LDA predicts that TiHfO4 (F-43m) has a volume of 26.3 Å³/atom.